When the Mg(i) defect in orthorhombic Lu2TiO5 (Cmcm) is calculated with r2SCAN, against HSE06's band edges, the ionization energy of the deepest defect level, measured from the nearer band edge is 0.93 eV.
We ran r2SCAN+rVV10, against HSE06's band edges on the H(i) defect in rhombohedral CsK2Au3Sb2 (R-3m) and found that its ionization energy of the deepest defect level, measured from the nearer band edge is 0.36 eV, its depth of the donor charge transition level from the CBM is 0.36 eV, its energy of the defect's acceptor level (E_VBM = 0) is 1.11 eV and its formation energy of interstitial H⁺ with the Fermi level at the valence band maximum is 0.83 eV.
When the Zn(Ga) defect in rhombohedral Ga7Te10 (R32) is calculated with r2SCAN+rVV10, against HSE06's band edges, the ionization energy of the deepest defect level, measured from the nearer band edge is 0.46 eV, the depth of the donor charge transition level from the CBM is 1.18 eV, the energy of the defect's acceptor level (E_VBM = 0) is 0.46 eV, the classical barrier for nonradiative carrier capture is 0.18 eV and the peak position of the acceptor luminescence band is 0.60 eV.
We ran r2SCAN, against HSE06's band edges on the F(i) defect in barium tetragermanate-type BaSi4O9 (P321) and found that its ionization energy of the deepest defect level, measured from the nearer band edge is 1.65 eV and its energy of the defect's acceptor level (E_VBM = 0) is 1.65 eV.
We ran r2SCAN+rVV10, against HSE06's band edges on the Mo(Ta) defect in rhombohedral Ta2W2O11 (R-3m) and found that its ionization energy of the deepest defect level, measured from the nearer band edge is 1.14 eV, its dopant donor level below the CBM is 1.14 eV and its energy of the defect's acceptor level (E_VBM = 0) is 3.38 eV.
When the H(i) defect in tetragonal CdSb2 (I4122) is calculated with a hydrogen-like model (on r2SCAN+rVV10's band mass) (remark: a hydrogen-like estimate), the ionization energy of the deepest defect level, measured from the nearer band edge is 0.00 eV and the depth of the donor charge transition level from the CBM is 0.00 eV.
We ran r2SCAN, against HSE06's band edges on the Ga(i) defect in tetragonal red lead (P42/mbc) and found that its ionization energy of the deepest defect level, measured from the nearer band edge is 0.99 eV.
We ran r2SCAN+rVV10, against HSE06's band edges on interstitial Mn in Sc2TeS2 (Immm) and found that its ionization energy of the deepest defect level, measured from the nearer band edge is 0.18 eV.
We ran r2SCAN+rVV10, against HSE06's band edges on the Sb(Te) defect in tetragonal HgBeTe2 (I-42d) and found that its ionization energy of the deepest defect level, measured from the nearer band edge is 0.13 eV, its depth of the donor charge transition level from the CBM is 1.78 eV and its energy of the defect's acceptor level (E_VBM = 0) is 0.13 eV.
When the Al(i) defect in rhombohedral ZnIn4P4S (R3m) is calculated with r2SCAN, against HSE06's band edges, the ionization energy of the deepest defect level, measured from the nearer band edge is 0.48 eV.
We ran r2SCAN, against HSE06's band edges on the Be(i) defect in weberite-type La3TaO7 (Cmcm) and found that its ionization energy of the deepest defect level, measured from the nearer band edge is 0.71 eV.
We ran a hydrogen-like model (on r2SCAN's band mass) on the Li(Zn) defect in ordered chalcopyrite zinc tin phosphide (remark: a hydrogen-like estimate) and found that its ionization energy of the deepest defect level, measured from the nearer band edge is 0.04 eV and its acceptor transition level of the dopant relative to the valence-band maximum is 0.04 eV.